First-principles data

| crystal | case | functional | remark | log10 of the net rate per site in s⁻¹ at 150 °C, for this reaction in the absence of competing ones | log10 of the net rate per site in s⁻¹ at 250 °C, for this reaction in the absence of competing ones | log10 of the net rate per site in s⁻¹ at 350 °C, for this reaction in the absence of competing ones | log10 of the net rate per site in s⁻¹ at 450 °C, for this reaction in the absence of competing ones |
|---|---|---|---|---|---|---|---|
| methylated amorphous SiO2 as a model for SiOCH, with 2.8 Si–CH3 nm⁻² and 1.4 OH nm⁻² | reaction C3H9Si* + NH3 → C3H11NSi + H* at a full inhibitor layer of (dimethylamino)trimethylsilane (bound by SiMe3(NMe2) + H* → SiC3H9* + C2H7N; 0.7 per nm²), 1.45 nm² cell, gas at 10 Pa | transition-state theory on ωB97M-V//r2SCAN+rVV10 | r2SCAN+rVV10 missed its lab check on layers' densities and losses; one patch of a glass that a learned potential made; the slab may have a lower form | -13.5 | -10.9 | -9.1 | -7.8 |